Calculated properties

methylated amorphous SiO2 (a model of SiOCH), with 2.8 Si-CH3 and 1.4 OH per nm², carrying the product of O-H* + Ru(EtCp)2 → O-Ru(EtCp)* + EtCpH, reaction Ru(EtCp)* + H2 → RuH(EtCp)* + H* (with that H on an atom that held the fragment), 1.45 nm² cell by r²SCAN+rVV10 (remark: one patch of a glass that a learned potential made; the precursor's own reaction is doubtful; the slab may have a lower form) => final-state (FS) bond length of the new H–O bond 0.99 Å, final-state (FS) bond length of the new Ru–H bond 1.69 Å